VBaAsO<sub>6</sub> (space group P312) by PBEsol+DMFT => largest lasting moment of a d shell in the paramagnet 0.026 μB, largest instantaneous moment of a d shell 1.430 μB